Calculated properties

Task: estimate the DFT (PBEsol) result for BiSbSe3 (#9).
Answer: mean distance from the Se site to its first shell of neighbours 2.823 Å

Task: estimate the rev-vdW-DF2 result for FePSe3 (#12).
Answer: mean distance from the Se site to its first shell of neighbours 2.351 Å